Calculated properties

Task: estimate the r²SCAN result for LaRh2Zn4 [P42/mnm].
Answer: formation energy -0.54 eV/atom